First-principles data

Calculations on the reaction H(g) + SiH2Cl* → SiH2* + HCl(g) (abstraction by a radical) at a surface Si atom on otherwise H-terminated 3C-SiC(001)-(2×1) surface (a neighbouring Si bears H, 1.52 nm² cell) with r²SCAN+rVV10 yield a H-Cl distance at the transition state (a bond that the reaction forms) of 1.55 Å, a Si-Cl distance at the transition state (a bond that the reaction breaks) of 2.33 Å and a lower bound on the transition state's imaginary frequency of 494 cm-1.